DFT results

* migration of the complex of substitutional S and a vacancy on Ru sites along the Σ3 (112) symmetric tilt grain boundary about [1-10] in CsCl-structured RuAl: RPBE (remark: not checked against measurements; the defect's lowest form includes an antisite, and might come apart) segregation energy from the same defect in bulk RuAl (negative if bound) -0.70 eV